DFT results

The In(Ga) (q = 0) defect in In3GaN2As2 (space group Cm, no. 8) (48-atom cell, from the pure elements) was studied in PBEsol+D3(BJ) (remark: doubtful: it includes the strain energy of another functional's geometry), where its formation energy equals 0.50 eV.
Cu2ZnAsS4 (space group I-42m, no. 121) was studied in r²SCAN+SOC, where its density of states within about 0.4 eV of the Fermi level equals 0.309 states/eV per atom.
Within HSE06, Ba2Pt4AsP (space group F222, no. 22) is found to have a density of states within about 0.4 eV of the Fermi level of 0.269 states/eV per atom and an energy of mixing from BaPt2P and BaPt2As in the I41/amd structure of -7.766 meV/atom.
Within MS-PBEl, the IrIn (1 0 0) surface (space group C2/m, no. 12) (6.5 Å film) (remark: doubtful: the cells may differ in a second way, such as a distortion that only some of them made, so their differences needn't come from the stated change) is found to have a work function of 4.00 eV.
Within rMS-RPBEl, Ni substituting for Mo in gamma-MoC (space group P-6m2) (1 in 18) is found to have a density of states within about 0.4 eV of the Fermi level of 0.297 states/eV per atom.
Within PBEsol, the (001) surface of CePtZn (space group Pnma) (7.9 Å film) is found to have a work function of 3.19 eV.
Within HSE06, Ba2TiSnO6 (space group P4/mmm, no. 123) is found to have a shear modulus (Hill average) of 109.9 GPa, a Young's modulus (Hill average) of 273.4 GPa, an elastic constant C11 of 332.2 GPa, an elastic constant C12 of 94.27 GPa, an elastic constant C13 of 111.6 GPa and an elastic constant C33 of 304.5 GPa.
The Zn(Nb) defect in ilmenite LiNbO3 (25% Zn) was studied in r²SCAN, where its lattice constant a equals 5.168 Å, its lattice constant c equals 14.48 Å, its mean distance from the doped site to its 6 nearest neighbours equals 2.098 Å and its change in volume per atom equals 0.280 %.
An ultrathin sheet of SrH2S2 (space group P-3m1, no. 164) (1 layer) was studied in BEEF-vdW, where its mean electron effective mass equals 0.57 m_e.
Within PBEsol, the SrAuAs (11-20) surface (space group P63/mmc, no. 194) (4.5 Å film) is found to have a surface energy of 0.87 J/m2.
The (100) surface of AuAg2Sn (space group I-4m2) (6.5 Å film) was studied in PBEsol, where its surface energy equals 0.89 J/m2.
CuZnP2O7 (space group C2/c) was studied in B1WC, where its net magnetic moment equals 0.09 μB/atom.
MoSn5 (space group I4/mcm) was studied in HSEsol, where its density of states within about 0.4 eV of the Fermi level equals 0.200 states/eV per atom.
the Fe2NiGa inverse Heusler alloy (1 1 0) surface (4.0 Å film) was studied in r²SCAN, where its mean distance to the nearest neighbour equals 2.391 Å, its distance between the film's outermost nuclei equals 2.435 Å and its shortest distance between two atoms equals 2.344 Å.
The Sb(Al) defect in Mn2CoAl (space group F-43m, no. 216) (25% Sb) was studied in WC (remark: doubtful: the moment doesn't fit the electron count, so bands are partly filled on this k-mesh), where its net spin moment of the cell equals 27.52 μB and its largest spin moment on one atom equals 3.050 μB.
Within HSE06, Zr substituting for Ca in CaPd2P2 (space group P2/m) (1 in 6) is found to have a density of states within about 0.4 eV of the Fermi level of 0.299 states/eV per atom.
Within DD-RSH-CAM, a neutral Ni vacancy in TaNiGa (space group F-43m) (24-atom cell) is found to have a calculated widest gap near the Fermi level of 0.449 eV and a calculated gap between filled and empty levels of 0.449 eV.
Within HLE17, the In4AlP4Sb (11-20) surface (space group Cm, no. 8) (8.4 Å film) is found to have an electron affinity of 4.68 eV.
Within optPBE-vdW, Au2CuSn3 (space group P21/m, no. 11) is found to have a density of states within about 0.4 eV of the Fermi level of 0.360 states/eV per atom.
Within r²SCAN+rVV10, a neutral Sb-on-Pt antisite (site 1 of 5) in LaPt5Sb (space group P-1) (42-atom cell, from the pure elements) (remark: doubtful: it includes the strain energy of another functional's geometry) is found to have a formation energy of -0.15 eV.
the SrLaCuTe3 (0 1 0) surface (space group P21/m, no. 11) (8.7 Å film) was studied in HSE06, where its surface energy equals 0.50 J/m2.
LaY3Hf3ZrO14 (space group R-3m, no. 166) was studied in SevenNet-0 (machine-learned potential), where its volume equals 13.6 Å³/atom.
the Ni2AgIn (10-10) surface (space group P-3m1, no. 164) (5.8 Å film) was studied in PBEsol, where its work function equals 4.27 eV.
Within HISS, the SnGeO4 (1 0 0) surface (space group I41md, no. 109) (9.8 Å film) is found to have an ionization energy of 9.02 eV.